Simulation summary

compound & symmetry & method & result \\
\hline
CuAuBr4 & No. 1 & r2SCAN+D4 & net spin moment 0.0 μ_B/atom \\
Ca2HgAs2 & Cmc21 & HSE06 & average volume per atom 26 Å3/atom \\